Computed values

the second transition state in the aqueous cleavage of the Si-H bond of Si(OSiH3)(SiH3)2-H (a cluster model of silicon's native oxide) by HF (3 further explicit waters, etchant at 1 mol/L, associative path; at this point: Si-H breaks and H transfer) was studied in B3LYP-D4/C-PCM, where its distance between the central Si and the leaving H equals 1.815 angstrom and its abs(ν_imag) equals 635 cm⁻¹. Within B3LYP-D4/C-PCM, the first intermediate in the aqueous cleavage of the Si-H bond of Si(GeH3)F2-H (a cluster model of SiGe) by F⁻ (3 further explicit waters, etchant at 1 mol/L, associative path; at this point: adduct) is found to have a distance between the central Si and the leaving H of 1.482 angstrom. Within B3LYP-D4/C-PCM, the intermediate in the aqueous cleavage of the Si-H bond of Si(SiH3)3-H (a cluster model of silicon) by water (helped by NH3) (3 further explicit waters, etchant at 1 mol/L, associative path; at this point: adduct) is found to have a distance between the central Si and the leaving H of 1.494 angstrom, a silicon–oxygen distance in the new bond of 1.872 angstrom and an angle between the newly bound group and the leaving group at the reaction center of 87 degrees. Within B3LYP-D4/C-PCM, the first transition state in the aqueous oxidation of the Si-H bond of Si(OSiH3)(SiH3)2-H (a cluster model of silicon's native oxide) by peracetic acid (3 further explicit waters, etchant at 1 mol/L, multistep oxidation; at this point: Si-O forms and 2 H transfers) is found to have a distance between the central Si and the leaving H of 1.486 angstrom, an abs(ν_imag) of 255 cm⁻¹, a Si-O distance (forming bond) of 2.115 angstrom and a bond angle between the attacking and departing groups of 75 degrees. the first transition state in the aqueous oxidation of the Si-H bond of Si(SiH3)3-H (a cluster model of silicon) by H2O2 with F⁻ (3 further explicit waters, etchant at 1 mol/L, its parts already together, multistep oxidation; at this point: Si-F forms) was studied in B3LYP-D4/C-PCM, where its distance between the central Si and the leaving H equals 1.492 angstrom, its abs(ν_imag) equals 102 cm⁻¹, its Si-F distance (forming bond) equals 2.181 angstrom and its bond angle between the attacking and departing groups equals 81 degrees. the intermediate in the aqueous cleavage of the Si-H bond of SiH(SiH3)2-H (a cluster model of silicon) by OH⁻ (1 further explicit water, etchant at 1 mol/L, associative path; at this point: adduct) was studied in B3LYP-D4/C-PCM, where its distance between the central Si and the leaving H equals 1.496 angstrom, its silicon–oxygen distance in the new bond equals 1.822 angstrom and its angle between the newly bound group and the leaving group at the reaction center equals 89 degrees. the second transition state in the aqueous cleavage of the Si-H bond of Si(SiH3)3-H (a cluster model of silicon) by H2F3⁻ (3 further explicit waters, etchant at 1 mol/L, associative path; at this point: Si-H breaks and H transfer) was studied in B3LYP-D4/C-PCM, where its distance between the central Si and the leaving H equals 1.878 angstrom and its abs(ν_imag) equals 932 cm⁻¹. Within B3LYP-D4/C-PCM, the first transition state in the aqueous cleavage of the Si-H bond of Si(OSiH3)(SiH3)(OH)-H (a cluster model of silicon with oxygen) by HF2⁻ (3 further explicit waters, etchant at 1 mol/L, associative path; at this point: Si-F forms) is found to have a distance between the central Si and the leaving H of 1.478 angstrom, an abs(ν_imag) of 58 cm⁻¹, a Si-F distance (forming bond) of 2.292 angstrom and a bond angle between the attacking and departing groups of 78 degrees. Within ωB97X-D3(BJ), gaseous SiH2F(NsBu2)⁺ (doublet, cation of: (di-sec-butylamino)fluorosilane) is found to have a distance from central Si to ligand H of 1.464 angstrom, a Si–F distance of 1.584 angstrom, a Si–N distance of 1.826 angstrom, a smallest F–Si–H valence angle of 111 degrees, a maximum F–Si–H valence angle of 112 degrees and a θ(F–Si–N) of 104 degrees. gaseous SiH2(SMe2)⁺ (doublet, cation of: (dimethyl sulfide)dihydridosilicon) was studied in ωB97X-D3(BJ), where its distance from central Si to ligand H equals 1.479 angstrom, its Si–S distance equals 2.218 angstrom, its angle H-Si-H equals 116 degrees and its θ(H–Si–S) equals 103 degrees. gaseous SiH3(OCH2CF3) was studied in PBE0-D3(BJ), where its Si-H bond distance, center to ligand equals 1.482 angstrom, its Si-O bond distance, center to ligand equals 1.655 angstrom, its intrinsic atomic orbital charge on the central Si equals 0.90 e and its atoms-in-molecules (AIM) charge of the central Si atom equals 2.86 e. gaseous SiH(NCO) (name: hydrido(isocyanato)silicon) was studied in ωB97X-D3(BJ), where its Si–H distance equals 1.522 angstrom, its Si–N distance equals 1.733 angstrom and its θ(H–Si–N) equals 95 degrees. Within B3LYP-D4/C-PCM, the first transition state in the aqueous oxidation of the Si-H bond of Si(OH)3-H by HO2⁻ (3 further explicit waters, etchant at 1 mol/L, multistep oxidation; at this point: Si-O forms) is found to have a distance between the central Si and the leaving H of 1.469 angstrom, an abs(ν_imag) of 79 cm⁻¹, a Si-O distance (forming bond) of 2.471 angstrom and a bond angle between the attacking and departing groups of 75 degrees. the prereactive complex for MoOF4(g) + SiH(NH2)3(g) → MoH(OSi(NH2)3)F4(g) (singlet; second reactant: a molecular model of a hydride on nitride; surface modeled: silicon nitride) was studied in ωB97X-D3(BJ), where its interatomic distance R(Si-H) for the bond cleaved during the reaction equals 1.48 angstrom, its MBO(Si–H) for the bond broken during the reaction equals 0.97, its Mo–H distance (bond formed in the reaction) equals 3.59 angstrom, its Mayer bond order of the new Mo–H bond made by the reaction equals 0.00, its Si–O distance (bond formed in the reaction) equals 3.75 angstrom and its Mayer bond order of the new Si–O bond made by the reaction equals 0.00.